Calculated properties

Calculations on an O atom (bonded to 3 In at 2.03 to 2.13 Å) in indium zinc oxide (amorphous, 2 In per 1 Zn) (defect-free, quenched sample 6) with r2SCAN meta-GGA (remark: such values missed their lab check; a learned potential made the glass) yield a ¹⁷O quadrupole coupling C_Q (eQV_zz/h) of 4.86 MHz and a ηQ of 0.58.
Calculations on an O atom (bonded to 1 In and 2 Ga; 2.30 Å from the defect) at interstitial H (charge -1; as a hydroxyl; nearest metals Ga at 2.5 Å, In at 2.6 Å, In at 2.6 Å, Ga at 2.6 Å and In at 3.1 Å) in amorphous In-Ga-Zn-O (In:Ga:Zn = 3:1:1) with HSE06 on r2SCAN geometries (remark: such values missed their lab check; a learned potential made the glass; metals trap two of the electrons, and in HSE06 such forms are almost never as stable as charge +1) yield a ¹⁷O quadrupole coupling C_Q (eQV_zz/h) of 6.85 MHz.
With r2SCAN meta-GGA, we obtain for an O atom (bonded to 1 In and 2 Ga at 1.81 to 2.15 Å) in amorphous In-Ga-Zn oxide (In:Ga:Zn = 1:4:1) (defect-free, quenched sample 6) (remark: such values missed their lab check; a learned potential made the glass) a ¹⁷O quadrupole coupling C_Q (eQV_zz/h) of 5.16 MHz and a ηQ of 0.52.
Calculations on an O atom (bonded to 3 Ga; 3.16 Å from the defect) at an O vacancy (charge +2; the missing O was bonded to 2 Ga; nearest metals Ga at 2.5 Å, Ga at 2.9 Å, Ga at 3.2 Å, Ga at 3.4 Å and Ga at 3.6 Å) in amorphous Ga₂O₃ (a-Ga₂O₃) with HSE06 on r2SCAN geometries (remark: such values missed their lab check; a learned potential made the glass; includes a lasting rearrangement of the glass) yield a ¹⁷O quadrupole coupling C_Q (eQV_zz/h) of 7.14 MHz.